Simulation summary

Within r2SCAN, Ba2LaTaO6 (space group Pmm2) (at 2 GPa) (remark: doubtful) is found to have a hole effective mass m_h* harmonically averaged over directions of 2.654 m_0. Sr2HfTiO6 (space group #25) was studied in r2SCAN+rVV10 (remark: doubtful), where its hole effective mass m_h* harmonically averaged over directions equals 1.271 m_0. Within LDA, Ca2AlTaO6 (space group #123) (remark: doubtful) is found to have a hole effective mass m_h* harmonically averaged over directions of 1.166 m_0. Within PBE, Sc2AlBN4 (space group #8) (remark: doubtful) is found to have a hole effective mass m_h* harmonically averaged over directions of 1.686 m_0.